Relaxed structures from a DFT study of gaseous CoCp(CO)(thf); name: carbonyl(cyclopentadienyl)(tetrahydrofuran)cobalt

They can include metastable forms and fragments. An ion may have rearranged or come apart. Learned potentials proposed many of the starting structures.

The neutral form of CoCp(CO)(thf) (10 C, 1 Co, 13 H and 2 O atoms, triplet), relaxed in ωB97X-D3(BJ):
26
pbc="F F F"
Co 0.819 0.76 0.805
C 2.051 -0.362 2.26
C 1.879 -1.144 1.076
C 2.499 -0.446 0.001
C 3.068 0.752 0.518
C 2.802 0.795 1.915
H 1.707 -0.628 3.26
H 1.386 -2.115 1.018
H 2.555 -0.78 -1.037
H 3.62 1.498 -0.054
H 3.099 1.59 2.599
C 0.366 2.507 0.96
O 0.261 3.64 1.112
C -3.038 -0.176 -1.242
C -2.1 -1.206 -1.879
C -0.994 -1.325 -0.835
O -0.941 -0.04 -0.184
C -2.048 0.784 -0.594
H -3.668 -0.653 -0.473
H -3.697 0.324 -1.965
H -2.585 -2.17 -2.088
H -1.693 -0.816 -2.826
H -1.224 -2.089 -0.073
H -0.003 -1.539 -1.259
H -1.682 1.541 -1.31
H -2.438 1.3 0.295

The cation of CoCp(CO)(thf) (10 C, 1 Co, 13 H and 2 O atoms, charge +1, doublet), relaxed in ωB97X-D3(BJ):
26
pbc="F F F"
Co 0.882 0.619 0.581
C 1.794 -0.488 2.155
C 1.876 -1.174 0.905
C 2.667 -0.393 -0.007
C 2.976 0.815 0.634
C 2.417 0.762 1.981
H 1.276 -0.833 3.049
H 1.466 -2.163 0.7
H 2.92 -0.663 -1.032
H 3.54 1.647 0.214
H 2.503 1.549 2.731
C 0.522 2.423 0.63
O 0.387 3.542 0.694
C -2.968 -0.131 -1.015
C -2.141 -1.193 -1.745
C -0.91 -1.32 -0.861
O -0.725 0.016 -0.292
C -1.905 0.848 -0.546
H -3.494 -0.569 -0.153
H -3.713 0.354 -1.66
H -2.667 -2.152 -1.85
H -1.859 -0.845 -2.75
H -1.062 -2.018 -0.023
H 0.008 -1.582 -1.404
H -1.635 1.581 -1.323
H -2.156 1.367 0.389

The anion of CoCp(CO)(thf) (10 C, 1 Co, 13 H and 2 O atoms, charge -1, doublet), relaxed in ωB97X-D3(BJ):
26
pbc="F F F"
Co 1.541 1.102 -0.057
C 1.628 0.447 2.134
C 1.436 -0.766 1.416
C 2.542 -0.939 0.543
C 3.427 0.163 0.721
C 2.864 1.023 1.713
H 0.952 0.857 2.887
H 0.573 -1.43 1.498
H 2.682 -1.766 -0.156
H 4.378 0.31 0.206
H 3.313 1.937 2.103
C 0.706 1.905 -1.281
O 0.108 2.451 -2.147
C -2.602 0.529 -0.742
C -2.032 -0.391 -1.846
C -1.339 -1.509 -1.054
O -2.009 -1.555 0.207
C -2.206 -0.186 0.561
H -3.697 0.618 -0.827
H -2.166 1.537 -0.791
H -2.84 -0.799 -2.475
H -1.321 0.144 -2.493
H -1.424 -2.506 -1.515
H -0.273 -1.263 -0.903
H -1.264 0.238 0.952
H -2.978 -0.151 1.346

The neutral form of Co(CO)(thf) (5 C, 1 Co, 8 H and 2 O atoms, doublet), relaxed in ωB97X-D3(BJ):
16
pbc="F F F"
Co -2.155 1.04 0.767
C -3.598 1.726 1.333
O -4.585 2.192 1.72
C 1.67 -0.03 -0.806
C 1.221 -1.362 -0.199
C -0.289 -1.182 -0.107
O -0.478 0.235 0.12
C 0.747 0.968 -0.117
H 1.497 -0.025 -1.894
H 2.731 0.195 -0.626
H 1.653 -1.493 0.806
H 1.498 -2.234 -0.808
H -0.799 -1.451 -1.046
H -0.759 -1.727 0.724
H 0.504 1.851 -0.724
H 1.143 1.299 0.857

The cation of Co(CO)(thf) (5 C, 1 Co, 8 H and 2 O atoms, charge +1, triplet), relaxed in ωB97X-D3(BJ):
16
pbc="F F F"
Co -1.917 1.556 -0.203
C -3.365 2.724 -0.356
O -4.238 3.429 -0.448
C 1.321 -1.145 -0.624
C 1.295 -0.984 0.899
C -0.105 -0.451 1.154
O -0.415 0.343 -0.043
C 0.569 0.085 -1.103
H 2.339 -1.184 -1.035
H 0.794 -2.063 -0.93
H 1.475 -1.927 1.434
H 2.051 -0.255 1.228
H -0.184 0.212 2.027
H -0.855 -1.254 1.224
H 1.216 0.973 -1.179
H 0.018 -0.058 -2.044

The anion of Co(CO)(thf) (5 C, 1 Co, 8 H and 2 O atoms, charge -1, triplet), relaxed in ωB97X-D3(BJ):
16
pbc="F F F"
Co -2.637 -2.153 1.494
C -2.724 -0.698 0.596
O -2.762 0.303 -0.026
C 0.799 -0.192 0.866
C 0.665 -0.846 -0.528
C 0.489 0.353 -1.473
O 1.048 1.474 -0.788
C 0.642 1.307 0.57
H 1.787 -0.4 1.307
H 0.028 -0.556 1.561
H -0.198 -1.528 -0.57
H 1.569 -1.421 -0.784
H 1.018 0.25 -2.433
H -0.584 0.535 -1.669
H 1.276 1.957 1.193
H -0.414 1.615 0.684
